Simulation summary

We ran GGA-PBEsol on a (10-10) slab of Zr-Ni-Au-Al compound ZrNiAuAl in P-3m1, trigonal (11.0 Å thin film) and found that its surface energy is 2.2 J/m2.